{"compound": "TaSi2", "space_group": "P6222", "system": "O migration by the interstitial mechanism, in the slowest direction, along [001]", "method": "PBEsol + harmonic transition-state theory on rescaled r2SCAN geometries and vibrations", "remark": "not checked against measurements; reaching this path from the most stable site may cost more", "base-10 logarithm of the diffusivity D (m²/s) at 100 °C": -14.9, "base-10 logarithm of the diffusivity D (m²/s) at 400 °C": -11.3, "base-10 logarithm of the diffusivity D (m²/s) at 800 °C": -9.6, "apparent activation energy of the diffusion coefficient at 400 °C [eV]": 0.60, "log10 of the diffusion pre-exponential factor D_0 (m²/s) at 400 °C": -6.8}
{"compound": "4H-silicon carbide", "system": "Sc atom occupying a Si lattice site, 4H polytype, quasi-cubic (k) Si site, charge -1", "method": "HSE06 (partly with r2SCAN force constants) + T-matrix", "remark": "not checked against measurements; the defect's scattering is probably a little low; a charged defect's resonance can depend on the cell's size; from a small supercell, whose images affect the defect strongly", "ν_res, lowest resonant scattering frequency of phonons, sharp or broad, from phase shifts [THz]": 5.5}
{"compound": "monoclinic HfO2", "space_group": "P21/c", "system": "Nb on Hf's site next to Si on Hf's site, charge -2, spin 1/2, about C1 symmetry, nucleus: O with 1 Si at 1.65 Å, 1 Hf at 2.11 Å and 1 Nb at 2.16 Å, 2.16 Å from the atom with the most spin", "method": "DD-PBE0 on HSE06 geometries", "remark": "may be spin-contaminated", "isotropic hyperfine interaction with the oxygen-17 nucleus [MHz]": 55.2, "electron–nuclear dipolar coupling constant T for ¹⁷O (A∥ = A_iso + 2T) [MHz]": 11.2, "quadrupolar coupling constant χ of oxygen-17 [MHz]": -3.26, "net spin within the atom's Voronoi cell [electrons]": 0.016}
{"compound": "a-InGaZnO (In:Ga:Zn = 3:2:1)", "system": "In atom (with a share of the trapped electrons; neighbours O at 2.07, 2.17, 2.20 and 2.27 Å; nearest metal In at 2.79 Å; 2.82 Å from the defect) at interstitial H (charge -1; as a hydroxyl; nearest metals Ga at 2.4 Å, In at 2.8 Å, In at 3.0 Å, In at 3.2 Å and Ga at 3.2 Å)", "method": "HSE06 on r2SCAN geometries", "remark": "such values missed their lab check, which had only other elements; a learned potential made the glass; it may ionize in a larger cell; metals trap two of the electrons, and in HSE06 such forms are almost never as stable as charge +1; includes a lasting rearrangement of the glass; the sign means little, as η is near 1", "nuclear quadrupole interaction constant C_Q(¹¹⁵In) [MHz]": -363, "quadrupole asymmetry parameter η": 0.95}
{"compound": "one C atom on free-standing graphene with a single C vacancy whose 3 rim atoms are replaced by N", "method": "r2SCAN+rVV10", "remark": "barely checked against measurements", "atomic binding energy at the strongest binding site (free-atom reference, exothermic positive) [eV]": 7.38, "energy relative to an adatom on the pristine sheet, at its deepest site [eV]": -6.38}
{"compound": "a single W adatom at an A step (with a square microfacet) of Cu(111)", "method": "transition-state theory on RPBE with r2SCAN+rVV10's prefactor", "remark": "the same calculation in r2SCAN+rVV10 missed its lab check on barriers; the adatom is metastable, as it's lower once it enters or rearranges the surface; the prefactor is assumed, and may be tenfold off; only a scale, as the barrier is under 3 kT", "rate constant k(25 °C) per path for descent of the step by the exchange mechanism [s⁻¹]": 3.6e+11, "rate constant k(100 °C) per path for descent of the step by the exchange mechanism [s⁻¹]": 4.6e+11, "rate constant k(250 °C) per path for descent of the step by the exchange mechanism [s⁻¹]": 6e+11, "rate constant k(400 °C) per path for descent of the step by the exchange mechanism [s⁻¹]": 6.9e+11}
{"compound": "amorphous In-Zn oxide (In:Zn = 2:1)", "system": "O atom (bonded to 2 In and 2 Zn at 2.00 to 2.19 Å), defect-free, quenched sample 5", "method": "r2SCAN with semicore states", "remark": "such values missed their lab check; a learned potential made the glass", "NQCC C_Q for ¹⁷O [MHz]": 2.62}
{"compound": "gas-phase ligand exchange MoH2(EtCp)2 + AlH3 → MoH3(EtCp) + AlH2(EtCp)", "method": "ωB97X-D3(BJ)", "entropy of activation at 298 K and 1 bar relative to the separated reactants on the triplet path [J/(mol K)]": -139.3, "ΔZPVE from separated reactants to the transition state on the triplet PES [kJ mol⁻¹]": 3.6}